| crystal | space group | system | method | remark | transition level above valence band (0/-1) [eV] | transition level below conduction band (0/-1) [eV] |
|---|---|---|---|---|---|---|
| monoclinic HfO$_2$ | #14 | Ti–H complex (Ti$_{\mathrm{Hf}}$–H$_{\mathrm{i}}$), total magnetic moment 1 μB for q = 0 and 0 μB for q = -1, metastable configuration at q = 0 | DD-r2SCAN | one charge is never the lowest (negative U) | 4.91 | 1.67 |